DFT results

[LDA (SIESTA, on a learned potential's structure, single-ζ)] Σ13(320) Cu grain boundary with C at interstitial site 2: specific resistance = 0.633 fΩ m²